First-principles data

Crystal	Symmetry	System	Theory	ε(0)
SrMgC$_2$O$_6$	No. 148	ε$_{biax}$ = -1% in the (0001) plane	r2SCAN	8.6
Rb$_2$CdF$_2$I$_2$	No. 139	ε$_{biax}$ = -0.5% in the (001) plane	SOGGA	7.5